Compound; Symmetry; System; Functional; Remark; Result
Zn3Ge; I4/mmm, tetragonal; (100) slab, 8.1 Å thick layer; PBE; -; work function 4.19 eV
BaFe2S3; Cmcm, orthorhombic; (110) slab, 13.6 Å thick layer; PBE; doubtful; "avg. NN distance rNN 2.339 Å; z_max − z_min of the slab's atomic positions 12.31 Å; min. internuclear distance 2.154 Å"